According to r²SCAN, Sc₂FeAl₄Si₂ [#139] has a Si 3p PDOS per atom integrated over occupied states of 3.2 and a centre of gravity of the occupied Si 3p states with respect to the Fermi energy of -3.01 eV.

At the r²SCAN level, RbKRuO4 [P21/m] shows a Rb 4p PDOS per atom integrated over occupied states of 6.0, a normalized first moment of the occupied Rb 4p projected density of states about the VBM of -10.51 eV, a K 3p PDOS per atom integrated over occupied states of 6.0, a normalized first moment of the occupied K 3p projected density of states about the VBM of -13.23 eV, a Ru 4d PDOS per atom integrated over occupied states of 5.4 and a normalized first moment of the occupied Ru 4d projected density of states about the VBM of -5.71 eV.

According to r²SCAN, La3Si4 [Immm] has a La 5d PDOS per atom integrated over occupied states of 2.3, a centre of gravity of the occupied La 5d states with respect to the Fermi energy of -2.12 eV, a La 4f PDOS per atom integrated over occupied states of 0.2, a centre of gravity of the occupied La 4f states with respect to the Fermi energy of -1.63 eV, a Si 3p PDOS per atom integrated over occupied states of 2.8 and a centre of gravity of the occupied Si 3p states with respect to the Fermi energy of -3.34 eV.

According to r²SCAN, Sc₄IrBi [#11] has a Sc 3d PDOS per atom integrated over occupied states of 1.9, a centre of gravity of the occupied Sc 3d states with respect to the Fermi energy of -1.87 eV, an Ir 5d PDOS per atom integrated over occupied states of 8.1, a centre of gravity of the occupied Ir 5d states with respect to the Fermi energy of -3.17 eV, a Bi 6s PDOS per atom integrated over occupied states of 1.7 and a centre of gravity of the occupied Bi 6s states with respect to the Fermi energy of -11.62 eV.

At the r2SCAN+rVV10 level, VN₃S₂Cl₂ [#2] shows a V 3d PDOS per atom integrated over occupied states of 3.3, a normalized first moment of the occupied V 3d projected density of states about the VBM of -3.19 eV, a N 2p PDOS per atom integrated over occupied states of 3.6, a normalized first moment of the occupied N 2p projected density of states about the VBM of -4.17 eV, a S 3p PDOS per atom integrated over occupied states of 2.8 and a normalized first moment of the occupied S 3p projected density of states about the VBM of -4.88 eV.

At the r2SCAN+U level, Bi₃FeO₆ [#36] shows a Bi 6s PDOS per atom integrated over occupied states of 1.8, a normalized first moment of the occupied Bi 6s projected density of states about the VBM of -8.35 eV, a Bi 6p PDOS per atom integrated over occupied states of 1.3, a normalized first moment of the occupied Bi 6p projected density of states about the VBM of -3.80 eV, a Fe 3d PDOS per atom integrated over occupied states of 5.7 and a normalized first moment of the occupied Fe 3d projected density of states about the VBM of -5.46 eV.

At the r²SCAN level, GdPt₂Si [#62] shows a Si 3p PDOS per atom integrated over occupied states of 2.9 and a centre of gravity of the occupied Si 3p states with respect to the Fermi energy of -4.36 eV.

At the r²SCAN level, KVO2(SeO4)·H2O [P21/c] shows a K 3p PDOS per atom integrated over occupied states of 6.0, a normalized first moment of the occupied K 3p projected density of states about the VBM of -10.50 eV, a V 3d PDOS per atom integrated over occupied states of 2.9, a normalized first moment of the occupied V 3d projected density of states about the VBM of -2.59 eV, a H 1s PDOS per atom integrated over occupied states of 0.4 and a normalized first moment of the occupied H 1s projected density of states about the VBM of -6.89 eV.

At the r2SCAN+U level, Rb4CuCd3F12 [I4/mmm] shows a F 2p PDOS per atom integrated over occupied states of 5.8 and a normalized first moment of the occupied F 2p projected density of states about the VBM of -2.88 eV.

At the r2SCAN+rVV10 level, C₂₄H₁₂N₂S₂ [#2] shows a C 2p PDOS per atom integrated over occupied states of 2.7, a normalized first moment of the occupied C 2p projected density of states about the VBM of -4.92 eV, a H 1s PDOS per atom integrated over occupied states of 0.7, a normalized first moment of the occupied H 1s projected density of states about the VBM of -5.97 eV, a N 2p PDOS per atom integrated over occupied states of 3.5 and a normalized first moment of the occupied N 2p projected density of states about the VBM of -3.87 eV.

According to r²SCAN, Ca₅Ga₂Sn [#140] has a Ga 4s PDOS per atom integrated over occupied states of 1.5, a centre of gravity of the occupied Ga 4s states with respect to the Fermi energy of -5.90 eV, a Ga 4p PDOS per atom integrated over occupied states of 3.3, a centre of gravity of the occupied Ga 4p states with respect to the Fermi energy of -1.30 eV, a Sn 5s PDOS per atom integrated over occupied states of 1.7 and a centre of gravity of the occupied Sn 5s states with respect to the Fermi energy of -6.99 eV.

At the r²SCAN level, Sc₃Cu₂In₃ [#189] shows an In 5p PDOS per atom integrated over occupied states of 2.5 and a centre of gravity of the occupied In 5p states with respect to the Fermi energy of -2.66 eV.